Simulation summary

With DD-r2SCAN, we obtain for a complex of C replacing O and Ti replacing Hf in baddeleyite-type HfO2 (lowest-energy structure taken separately for each charge) (remark: not checked against measurements) a lowest principal value of the elastic dipole tensor for q = +2, EF = E_VBM (positive = expansive) of -8.0 eV, a median eigenvalue of Pij for q = +2 and EF = Ev (positive = lattice expansion) of -5.9 eV and a P1 in the +2 charge state for EF = Ev (elastic dipole principal values ordered P1 ≥ P2 ≥ P3, positive for dilatation of the crystal) of 2.4 eV.